Computed values

| compound | symmetry | theory | computed band gap [eV] | experiment |
|---|---|---|---|---|
| iridium diselenide | P4$_2$/mnm, tetragonal | TM | 0.00 | IrSe2 (Pnma): optical gap 1.0 eV (300 K, direct, approximate) |